DFT results

| crystal | system | functional | remark | d_min(Hf–O) [Å] | largest bonded Hf–O distance [Å] | Hf–Cl bond length to the adsorbate [Å] |
|---|---|---|---|---|---|---|
| bare (-111) surface of monoclinic HfO2 | surface Hf atom (bonded to 6 O, and to Cl of the adsorbate; 0.9 Å below the adsorbate-free surface's top heavy atom) beside the adsorbed product of the step MoO2Cl2 → MoO2Cl* + Cl*, coverage 0.76 per nm² | r²SCAN+rVV10 | the product may have lower forms | 2.03 | 2.38 | 2.94 |